Formula; Space group; System; lab value; Theory; Remark; Result
ordered Al0.5In0.5N(11-20) surface; R3m; 6.6 Å film; -; PBEsol; -; VBM depth below vacuum 5.35 eV
AlFe2W(110) surface; Fm-3m; 8.3 Å film; -; vdW-DF; not the ground state; magnetic moment per atom 0.22 μ_B/atom
IrTaO4; Pmn21; Ti-for-Ta substitution (Ti_Ta), 1 in 4; -; PBEsol; -; energy of substitution -1.49 eV
wurtzite CdSe(10-10) surface; -; 14.9 Å film; CdSe (hexagonal, P63mc): electron affinity 4.95 eV; r2SCAN; -; electron affinity (EA) 4.45 eV
TeSeO6; C2; 2D sheet, 2 layers; -; r²SCAN+D3(BJ); -; electron affinity (EA) 6.54 eV
CoB(100) surface; Pnma; 12.9 Å film; -; BLYP; doubtful; density of states N(E) averaged over approximately E_F ± 0.2 eV 0.526 states/eV per atom
Si2GeN4; P21/m; C-for-N substitution (C_N) (site 2 of 4), 1 in 16; -; r2SCAN; doubtful: it includes the strain energy of another functional's geometry; energy of substitution 3.15 eV
ordered GaTe0.5Se0.5; P3m1; 2D sheet, 2 layers; -; LDA; doubtful; electron affinity (EA) 4.78 eV
ordered PbS0.5Se0.5(110) surface; P4/mmm; 12.0 Å film; -; HSE06@PBE; -; electron affinity (EA) 3.27 eV
rock-salt SrS(001) surface; -; 12.0 Å film; bulk SrS (NaCl type, Fm-3m): smallest direct gap 4.83 eV (single crystal, 2 K, direct gap at X point); PBE+D3(BJ); -; theoretical lowest direct bandgap 2.885 eV
In2Sc3YN6; Pmm2; neutral Sc-on-In antisite (Sc_In) (site 2 of 2), 24-atom cell, from the pure elements; -; PBEsol; -; ΔE_f -4.56 eV
Sr2NCl; R-3m; neutral Sr vacancy (V_Sr), under +1% of biaxial strain in the (0001) plane, 28-atom cell, from the pure elements; -; SevenNet-0+D3(BJ) (machine-learned potential); -; ΔE_f 3.30 eV
BiSbSeTe2; C2/m; 2D sheet, 2 layers; -; PBE0@PBE; -; theoretical VBM–CBM gap 1.17 eV
TaGeC2; P63mc; (10-10) surface, 5.6 Å film; -; PBE; doubtful; work function 4.71 eV
ordered BiSbSe1.5Te0.5S; Pm; -; -; PBE+D3(BJ); doubtful: the gap is so narrow that the bands may be inverted; orientationally averaged effective hole mass (harmonic average) 0.327 m_e
Pb3S2Se(11-20) surface; P-3m1; 6.3 Å film; -; PBEsol; -; surface energy σ 0.62 J m⁻²
antifluorite Ir2P(111) surface; -; 12.9 Å film; -; r²SCAN+rVV10; -; work function 5.09 eV
Sn2CuAu; P3m1; Li-for-Cu substitution (Li_Cu) (site 3 of 3), 1 in 9; -; WC; -; density of states N(E) averaged over approximately E_F ± 0.4 eV 0.323 states/eV per atom
rhombohedral Bi2Se3; -; 2D sheet, 2 layers; -; HSE06@PBE; -; VBM depth below vacuum 5.78 eV
fluorite-type CuAl2(111) surface; -; 9.9 Å film; -; r2SCAN; -; surface energy σ 1.43 J m⁻²
Ni2In3; P-3m1; neutral In vacancy (11-fold site), 30-atom cell; -; LDA; -; "mean outward NN displacement Δr around the defect -0.085 Å; maximum atomic displacement in the host lattice 0.309 Å"
Pb3STe2(100) surface; I4/mmm; 6.7 Å film; -; PBEsol; -; "average nearest-neighbor distance 2.976 Å; film thickness measured between the outermost atomic centers 4.469 Å; minimum distance between any two atoms 2.854 Å"
SiO2; C2/c; Ge substituting for Si, 1 in 12; -; PBE; doubtful: it includes the strain energy of another functional's geometry; energy of substitution 3.78 eV
Al2S3; R-3c; -; Al2S3 (wurtzite): band gap 4.1 eV (298 K); PBE+D3(BJ); -; "theoretical largest energy gap near the Fermi level 2.475 eV; theoretical electronic gap between occupied and empty levels 2.475 eV"